1. 6H-RuBaO3 (space group P6_3/mmc), Se substituting for O (site 2 of 2), substituted fraction x = 1/18: r2SCAN+D3(BJ)-ATM mean density of states in a window of roughly ±0.4 eV centred on E_F 0.683 states/eV per atom
2. orthorhombic AlInZnZr (space group Pmmm), neutral In vacancy, 32-site supercell: hybrid DFT (HSE06) mean density of states in a window of roughly ±0.4 eV centred on E_F 0.247 states/eV per atom
3. hexagonal Al3Ir (space group P6_3/mmc), Hg substituting for Al (3-fold site), 4.17% Hg-doped: DFT (r2SCAN) mean density of states in a window of roughly ±0.4 eV centred on E_F 0.168 states/eV per atom
4. rhombohedral AlFe3Y2 (space group R-3m): hybrid DFT (HSE06) mean density of states in a window of roughly ±0.4 eV centred on E_F 0.631 states/eV per atom, near-E_F spin polarization -26.95 %, largest atomic spin magnetic moment 3.037 μ_B
5. Sc4RhPd2In (space group R-3m), Au substituting for Pd, 1 in 8: TM mean density of states in a window of roughly ±0.4 eV centred on E_F 0.657 states/eV per atom
6. quadruple perovskite V4Cu3AgO12, neutral Ag antisite on the vanadium site, 40-site supercell: DFT (r2SCAN) (remark: doubtful: a missing or small moment may come from starting with too little spin, or none) mean density of states in a window of roughly ±0.4 eV centred on E_F 0.390 states/eV per atom
7. Heusler SnCo2Mn, Pb substituting for Mn, substituted fraction x = 1/8: AM05 mean density of states in a window of roughly ±0.4 eV centred on E_F 0.493 states/eV per atom, near-E_F spin polarization 25.56 %, total magnetic moment per cell 37.17 μ_B, largest atomic spin magnetic moment 3.199 μ_B
8. IrSn2 (space group Fm-3m), In substituting for Sn, 1 in 16: vdW-DF3-opt2 mean density of states in a window of roughly ±0.4 eV centred on E_F 0.464 states/eV per atom
9. orthorhombic ordered W0.5Mo0.5Ru2Ir (space group Amm2): vdW-DF-cx mean density of states in a window of roughly ±0.4 eV centred on E_F 0.727 states/eV per atom
10. tetragonal Y2SiS (space group I4_1/amd), neutral S vacancy, 32-site supercell: hybrid DFT (HSE06) mean density of states in a window of roughly ±0.4 eV centred on E_F 0.213 states/eV per atom
11. orthorhombic AlAu3 (space group Fmmm): hybrid DFT (HSE06) mean density of states in a window of roughly ±0.4 eV centred on E_F 0.238 states/eV per atom
12. tetragonal AlGa4Ir (space group I4/mcm), Ag substituting for Ir, 12.5% Ag-doped: DFT-PBEsol mean density of states in a window of roughly ±0.4 eV centred on E_F 0.346 states/eV per atom